Benchmark for trigonal GeSb4Te7 (P-3m1)

Formation energy. Calculations give -0.12 eV/atom with HSE06+D3. Measurements give -135.32 kJ/mol, or -0.11687 eV/atom (formation enthalpy, layered tetradymite-like, 298 K, silver-saturated, extrapolated from 455-505 K, EMF of galvanic cells).

Density. Calculations give 6.84 g/cm³ with HSE06+D3. Measurements give 6.503 g/cm³ (trigonal, calculated from lattice parameters).